Calculated properties

gaseous SnMe2(OMe)2⁺, doublet, cation of: dimethoxodimethyltin
functional: ωB97X-D3(BJ)
center-to-ligand Sn-C separation: 2.091 angstrom
shortest center-to-ligand Sn-O distance: 1.927 angstrom
longest Sn(center)–O(ligand) distance: 2.228 angstrom
angle subtended at Sn by two C atoms: 133 degrees
minimum bond angle θ(C–Sn–O): 97 degrees
widest C–Sn–O angle: 114 degrees

amorphous SiO₂ with 4.1 OH/nm², band of the symmetric C-H stretch of CH3 bonded to C (3 modes per cell) at the reacting site before the step O-H* + O-Hf(NEtMe)3* → (O)2Hf(NEtMe)2* + HNEtMe (earlier: Hf(NEtMe)4 binds at O-H and loses NEtMe as HNEtMe), cell covering 1.5 square nanometres
functional: PBEsol
remark: one small patch, and a learned potential made the glass
mean length of the bonds involved in the stretch: 1.105 angstrom

amorphous oxide with a metal composition of In:Ga:Zn = 2:3:1, Ga atom (bonded to 4 O; 3.69 Å from the defect) at an O vacancy (charge +2; the missing O was bonded to 1 In and 2 Ga; nearest metals In at 2.2 Å, Ga at 2.2 Å, Ga at 2.3 Å, In at 3.4 Å and Zn at 3.4 Å)
functional: LAK on r2SCAN geometries
remark: such values missed their lab check; a learned potential made the glass
C_Q (e²qQ/h) of ⁷¹Ga: -26.8 MHz

aluminum nitride (AlN) in P6₃mc, hexagonal wurtzite, tensile loading parallel to [10-11], cell otherwise free to deform
functional: r2SCAN
volume strain εV in tension at ε = 15%: 7.9 %
volume strain εV in tension at ε = 17.5%: 9.1 %
volume strain εV in tension at ε = 20%: 10.4 %
volume strain εV in tension at ε = 20.6%: 10.7 %
volume strain εV in tension at ε = 21.2%: 11.2 %
volume strain εV in tension at ε = 21.9%: 11.5 %

gaseous MoCl5(NHMe2)⁻, triplet, anion of: pentachloro(dimethylamine)molybdenum
functional: ωB97M-V//ωB97X-D3(BJ)
remark: the singlet is spin-contaminated, so the true gap is probably about twice this
electronic energy of the singlet state with respect to the triplet state: 0.35 eV

a single Cu adatom on Ru(0001) with a quarter monolayer of N
functional: PBEsol
remark: the same calculation in r2SCAN+rVV10 missed its lab check on metal adatoms; the added element's arrangement is assumed
Ead, free-atom reference (negative for exothermic adsorption): -3.185 eV

B4 zinc oxide, Mg-Na pair (Mg_{Zn}–Na_{Zn}), charge -1, atom: Na with 4 O at 2.18 to 2.19 Å, part of the defect
functional: HSE06 ΔSCF on r2SCAN geometries
remark: such values missed their lab check, which had only other elements
Na 1s core-level binding energy shift relative to substitutional Na on the Zn site in charge state -1: 0.01 eV

amorphous indium-gallium oxide (3:1 In:Ga), O atom (bonded to 4 In; 2.63 Å from the defect) at an O vacancy holding two H (charge +2; as one H on metal and a hydroxyl; the missing O was bonded to 1 In and 2 Ga; nearest metals In at 1.8 Å, Ga at 1.8 Å, Ga at 2.7 Å, Ga at 2.9 Å and Ga at 3.5 Å)
functional: r2SCAN
remark: such values missed their lab check; a learned potential made the glass
¹⁷O QCC (C_Q): -2.34 MHz
electric field gradient asymmetry parameter: 0.89

amorphous SiN:H network in which H makes up 20% of the atoms (Si₄₄N₆₂H₂₆ cell), one H2 molecule, one amorphous cell, at its Si8N8 ring bottleneck, nearest atom 1.86 Å from the center in the gas-free matrix, minimum penetrant–matrix distance H–N 1.91 Å
functional: r2SCAN on r2SCAN+rVV10 geometries
remark: not checked against measurements; the glass is a bond-switching model
permeation activation energy EP (maximum along the most favorable pathway through the glass, measured from the free gas): 1.02 eV
bottleneck energy of the easiest diffusion path through the glass, relative to the most stable site: 0.90 eV

LaRhSi₃ in I4mm, crystal structure from r2SCAN
functional: r2SCAN+SOC
ballistic conductance per unit area across the (001) plane: 0.394 ×10¹⁵ S/m²
ballistic conductance per unit area across the (100) plane: 0.430 ×10¹⁵ S/m²
ballistic conductance per unit area across the (110) plane: 0.445 ×10¹⁵ S/m²
ballistic conductance per unit area across the (101) plane: 0.441 ×10¹⁵ S/m²
ballistic conductance per unit area across the (111) plane: 0.445 ×10¹⁵ S/m²

the gas-phase dissociative electron attachment e⁻ + SbOCl3 → SbCl3 + O⁻
functional: r2SCAN-D4//ωB97X-D3(BJ)
remark: not checked against measurements
thermodynamic threshold (T = 0 K): 0.90 eV

gaseous AsHPh⁻, singlet, anion of: hydrido(phenyl)arsenic
functional: ωB97X-D3(BJ)
zero-point energy EZP: 2.643 eV

bare NiAl(110), surface Ni atom (bonded to 6 Al and 3 Ni, and to C and Ni of the adsorbate; 0.1 Å above the adsorbate-free surface's top heavy atom; one of 2 alike) beside reacted Ni(CO)4 (split into C3NiO3 (on Al and Ni) and CO (on Ni)), coverage 1.08 per nm²
functional: RPBE ΔSCF on r2SCAN+rVV10 geometries
remark: its lab check passed, but had no case like this; other products may be lower
Ni 2p3/2 core-level binding energy (CLBE, Fermi-level reference, aligned to one measured peak): 853.41 eV
Ni 2p3/2 CLS relative to the substrate component: 0.54 eV

product complex of the gas-phase reaction HfCpCl3 + SiH(OSiH3)3 → Hf(Si(OSiH3)3)Cl3 + CpH, singlet; second reactant: a molecular model of a hydride; surface modeled: silica
functional: ωB97M-V//ωB97X-D3(BJ)
remark: not checked against measurements
enthalpy relative to the separated reactants at 298 K: 176.4 kJ/mol

one Ta atom on free-standing monolayer GaSe with one Se vacancy in the upper face
functional: RPBE on r2SCAN+rVV10 geometries
remark: not checked against measurements; the atom pulls one of the sheet's from its place; a trap on the path costs more to leave; from below, a trap on the path costs more to leave; leaving the opening costs more
penetration barrier from above, relative to the landing site: 0.21 eV
ΔE‡ for upward passage through the sheet, relative to the landing site on the lower face: 0.34 eV

silicon (Si) in Fd-3m, ordered alloy formed by replacing 1 out of every 8 Si atoms with C, neutral Si₇C supercell, space group P-43m, uniaxial tension along [111], all other stress components relaxed
functional: r2SCAN
remark: on a k-mesh that may miss the band edges
calculated E_LUMO − E_HOMO at tensile strain ε = 0% (0 in case of carrier doping by the impurity): 0.00 eV
calculated E_LUMO − E_HOMO at tensile strain ε = 1% (0 in case of carrier doping by the impurity): 0.00 eV
calculated E_LUMO − E_HOMO at tensile strain ε = 2.5% (0 in case of carrier doping by the impurity): 0.00 eV
calculated E_LUMO − E_HOMO at tensile strain ε = 5% (0 in case of carrier doping by the impurity): 0.00 eV
calculated E_LUMO − E_HOMO at tensile strain ε = 7.5% (0 in case of carrier doping by the impurity): 0.00 eV
calculated E_LUMO − E_HOMO at tensile strain ε = 10% (0 in case of carrier doping by the impurity): 0.00 eV

vinyltrimethylsilane adsorbed on bare Cu(111), coverage 1.14 per nm², intact
functional: r2SCAN+rVV10
net charge of the adsorbed species by Bader partitioning: -0.17 e
ΔΦ: -0.99 eV

amorphous In-Ga-Zn oxide (In:Ga:Zn = 1:2:1), O atom (neighbours Ga at 1.83 Å (which has 4 O), Ga at 1.85 Å (4 O), In at 2.32 Å (6 O)), defect-free, quenched sample 4
functional: r2SCAN
remark: not checked against measurements; a learned potential made the glass
O 1s binding energy shift without final-state effects, relative to the O average in the defect-free film: 0.11 eV

planar-constrained hexagonal h-GaN with 25% of the cations replaced by Mg and 25% by Hf, zero pressure, one Ga₂₄Mg₁₂Hf₁₂N₄₈ SQS
functional: HSE06 on r2SCAN+rVV10 geometries
remark: not checked against measurements
relative energy with respect to the wurtzite phase: 121.4 meV per formula unit

β-phase Si₃N₄ (0001) surface with areal densities of 6.0 NH₂/nm² and 6.0 NH/nm², band of the scissor of NH2 bonded to two Si (one mode per cell) at the reacting site before the step N-MoCl4* + NH3 → N-MoCl3(NH2)* + HCl (earlier: MoCl5 binds at N-H and loses Cl as HCl; one surface proton had also moved), cell covering 1.5 square nanometres
functional: rev-vdW-DF2
remark: such values missed their lab check in r2SCAN+rVV10
ν̃_harm: 1546 cm⁻¹

P-doped silica glass (PSG, atomic P/Si = 1/8, Si₃₂P₄O₇₄ supercell), one H2 molecule, TS geometry, bottleneck site of one supercell, within a ring formed by 9 Si, 1 P and 10 O atoms, centred 2.13 Å from the closest atom of the undistorted network, shortest contact H···O = 2.35 Å
functional: r2SCAN+rVV10
remark: the glass is a bond-switching model
highest harmonic eigenfrequency of the guest with the glass immobilised: 4390 cm⁻¹
2nd highest guest harmonic frequency in the frozen-host approximation: 720 cm⁻¹
3rd largest harmonic wavenumber of the guest species with the host immobilized: 640 cm⁻¹
harmonic wavenumber ν̃ of the 4th highest guest mode in a rigid glass matrix: 340 cm⁻¹
harmonic wavenumber ν̃ of the 5th highest guest mode in a rigid glass matrix: 310 cm⁻¹

oxidative addition Rh(acac)(g) + CH₃OH(g) → RhH(CH₃O)(acac)(g), acac: acetylacetonate
functional: ωB97X-D3(BJ)
R_O–H (reacting bond in reactant 2): 0.96 angstrom
second-reactant Mayer bond order for the O–H bond that undergoes reaction: 0.98
Hirshfeld atomic charge q(O) in the second reactant: -0.26 e

free-standing hexagonal BN monolayer with one B atom replaced by Mo
functional: r2SCAN+rVV10
remark: the electrons may not be bound; the conduction band edge is a weakly bound state; such values missed their lab check
(0/-) acceptor level below the conduction band: 0.61 eV

the reaction IrF6(g) + 8 Al(CH3)2Cl(g) → IrAl(s) + 4 Al(CH3)Cl2(g) + 3 Al(CH3)F2(g) + 9 CH3(g)
functional: rev-vdW-DF2
remark: this method missed its lab check, putting depositions too far uphill
ΔEel for the reaction: 0.84 eV
reaction free energy at 200 °C with each gas at 1 bar: -4.43 eV
reaction free energy at 300 °C with each gas at 1 bar: -5.36 eV
reaction free energy at 400 °C with each gas at 1 bar: -6.29 eV

low-density amorphous InGaZnO₄ (5.24 g/cm³), Ga atom (neighbours O at 1.83, 1.83, 1.86 and 1.88 Å; nearest metal Ga at 2.97 Å; 3.51 Å from the defect) at interstitial H (charge +1; as a hydroxyl; nearest metals In at 2.6 Å, Zn at 2.6 Å, Ga at 2.7 Å, In at 2.8 Å and Zn at 2.8 Å)
functional: r2SCAN
remark: not checked against measurements; a learned potential made the glass; without the cell's charged background, about 0.2 eV higher per unit of positive charge; with the core hole its sign may differ
Ga 1s binding energy shift without final-state effects, relative to the Ga average in the defect-free film: 0.11 eV
initial-state ΔBE(Ga 1s) vs. the same atom without the defect: 0.35 eV

SiO2 on Si(001) (model 3), Si atom (bonded to 1 F at 1.61 Å and 3 Si at 2.31 to 2.37 Å; bonded to the added F; 0.9 Å into the Si from the interface) at a Si dangling bond (backed by three Si, a centre of the Pb family) with added F (charge 0; 0.5 Å into the Si from the interface) in a stack
functional: r2SCAN ΔSCF on HSE06 geometries
remark: atoms' shifts narrowly missed their lab check; one small model of the interface; the frozen core made Si's shifts 12% too large in test molecules
XPS binding-energy shift of Si 2p from the same atom's defect-free value: 0.97 eV

zinc blende SiGe, Hg substitutional on Si (Hg_{Si}), chemically ordered alloy, total spin moment of 1 μ_B in the -1 charge state and 0 μ_B in the -2 charge state
functional: HISS + one-dimensional multiphonon theory with HSE06 coupling
remark: from an extrapolated curve; other routes probably dominate; such values missed their lab check badly, and real capture can be far faster
σp (direct multiphonon, 300 K, q = -2): 8e-23 cm²

reaction LaHCl₂(g) + e⁻ → LaCl₂(g) + H⁻(g)
functional: CCSD(T)//ωB97X-D3(BJ)
remark: not checked against measurements
thermodynamic threshold (T = 0 K): 2.18 eV

gas-phase bond fission of BH₂I yielding BHI + H
functional: B2GP-PLYP-D3(BJ)//ωB97X-D3(BJ)
remark: not checked against measurements
bond dissociation energy at 0 K: 4.34 eV

amorphous oxide with a metal composition of In:Ga:Zn = 2:1:1, O atom (bonded to 2 In and 1 Ga; to 2 In, 1 Ga and 1 Zn without the defect; 2.84 Å from the defect) at an O vacancy holding one H (charge +1; as H on metal; the missing O was bonded to 2 In, 1 Ga and 1 Zn; nearest metals In at 2.1 Å, Zn at 2.2 Å, In at 2.2 Å, Ga at 2.5 Å and Zn at 3.0 Å)
functional: HSE06 on r2SCAN geometries
remark: such values missed their lab check; a learned potential made the glass
¹⁷O QCC (C_Q): 5.07 MHz

gaseous SnEt, name: ethyltin
functional: PBE0-D3(BJ)//ωB97X-D3(BJ)
remark: not checked against measurements
vertical ionization potential: 6.73 eV
adiabatic ionization energy (AIE): 6.70 eV
vertical first electron affinity: 0.94 eV
adiabatic electron affinity (AEA): 0.99 eV
vertical detachment energy of the anion: 1.00 eV

reaction cod* → cyclo[CH2CH2CHCHCH2CHCHCH]* + H* on Si-terminated PtSi(011) (axes b < a < c), cod: 1,5-cyclooctadiene
functional: RPBE//rev-vdW-DF2
remark: not checked against measurements; the surface itself rearranges
reaction energy relative to isolated adsorbed species, without coadsorbate interactions: 0.26 eV